{"formula": "SrCuAlSi2", "sg": "I-4m2", "xc": "r2SCAN meta-GGA", "density of states at the Fermi energy [per eV per atom]": 0.17}
{"formula": "CaCoIr2Ga4 intermetallic", "sg": "No. 166", "xc": "r2SCAN meta-GGA", "density of states at the Fermi energy [per eV per atom]": 0.36}
{"formula": "Sr3Ni6As2P4", "sg": "No. 71", "xc": "r2SCAN meta-GGA", "density of states at the Fermi energy [per eV per atom]": 0.60}
{"formula": "BaYPd10", "sg": "Pmmm", "xc": "r2SCAN meta-GGA", "density of states at the Fermi energy [per eV per atom]": 0.93}
{"formula": "TaVS4", "sg": "P2/m", "xc": "r2SCAN+rVV10", "density of states at the Fermi energy [per eV per atom]": 0.30}
{"formula": "La5CoBi2 intermetallic", "sg": "No. 55", "xc": "r2SCAN+rVV10", "density of states at the Fermi energy [per eV per atom]": 0.69}
{"formula": "rubidium plutonium iodide RbPu3I8", "sg": "No. 166", "xc": "r2SCAN+rVV10", "density of states at the Fermi energy [per eV per atom]": 1.15}
{"formula": "PdPt2Sn6 intermetallic", "sg": "No. 164", "xc": "r2SCAN meta-GGA", "density of states at the Fermi energy [per eV per atom]": 0.28}
{"formula": "Y2Pt3AuSn4", "sg": "P-4m2", "xc": "r2SCAN meta-GGA", "density of states at the Fermi energy [per eV per atom]": 0.37}
{"formula": "ordered Hf0.2Zr0.8Co", "sg": "No. 123", "xc": "r2SCAN meta-GGA", "density of states at the Fermi energy [per eV per atom]": 0.50}
{"formula": "Y6SbP3Se2", "sg": "No. 12", "xc": "r2SCAN meta-GGA", "density of states at the Fermi energy [per eV per atom]": 0.31}
{"formula": "Y3Mg intermetallic", "sg": "No. 71", "xc": "r2SCAN meta-GGA", "density of states at the Fermi energy [per eV per atom]": 1.01}